Calculated properties

At the ωB97M-V/SMD//B3LYP-D4 with no outer waters level, the aqueous conversion of [Sc(C2H7O7P2)(H2O)6]²⁺ (square antiprismatic, singlet, ligand bound by 2 phosphoryl O, protonated at alcohol O and phosphoryl O ×3) to [Sc(C2H7O7P2)(H2O)5]²⁺ (capped trigonal prismatic, singlet, ligand bound by 2 phosphoryl O, protonated at alcohol O and phosphoryl O ×3) (balanced by liquid water; ligand, in any protonation state: 1-hydroxyethane-1,1-diphosphonate) (remark: not checked against measurements) shows a standard ΔG at 25 °C of -4.9 kJ/mol.
At the r²SCAN level, the F primary knock-on atom (PKA) in AlF$_{3}$ (α-AlF$_{3}$, CN = 2 (Al), 176 atoms, 0 K, knock-on ~3° from [0001], 54° from the closest bond, miss distance 0.8 Å to the F atom 4.1 Å in front, one MD run with 15.7 eV PKA energy) (remark: not checked against measurements) shows a trajectory's peak potential energy above that of the defect-free crystal of 11.78 eV.
According to PBE0-D3(BJ)//ωB97X-D3(BJ), MoO$_{2}$I$_{2}$ + Si$_{2}$Cl$_{6}$ → MoO$_{2}$(SiCl$_{3}$)I + SiCl$_{3}$I (silylation, gas phase) (remark: not checked against measurements; a lower saddle may exist) has a ΔH‡(298 K) relative to separated reactants on the singlet surface of 217.9 kJ/mol.
According to r²SCAN, Ta at the coincidence interface of Rh(111) with β-Si3N4(0001) (one solute atom per 1.56 nm², matched at 25:3 surface cells, rotated by 30°, Si3N4 strained by 2% and 2%) (remark: not checked against measurements; an idealized interface, with no sites tried inside the Si3N4; the host has moments that may be an artifact; the fracture surfaces are metastable) has a ΔE$_{seg}$ (free surface) for a solute moving from a bulk Rh substitutional site onto the Rh fracture surface, negative if bound of -0.47 eV.